First-principles data

MACE-MPA-0 (machine-learned potential) gives GaAlO3 (R3c) (uniaxial [1-100] strain of -0.5%) an elastic strain energy of 0.235 meV per atom and a uniaxial stress σ (positive in tension) of -1.627 GPa.
SevenNet-l3i5 (machine-learned potential) gives Ge2SeTe (Cm) (-2% biaxial strain in the (010) plane) an elastic strain energy of 4.128 meV per atom and a ⟨σ∥⟩ (tension positive) of -1.324 GPa.
rigid-ion Morse (force field) gives Mg2SiGeO6 (R3) (+0.5% biaxial strain in the (0001) plane) an elastic strain energy of 0.727 meV per atom and a ⟨σ∥⟩ (tension positive) of 2.405 GPa.
optB88-vdW gives InAlO3 (R32) (+2.25% uniaxial strain along [0001], other dimensions held) an elastic strain energy of 4.871 meV per atom and a uniaxial stress σ (positive in tension) of 6.202 GPa.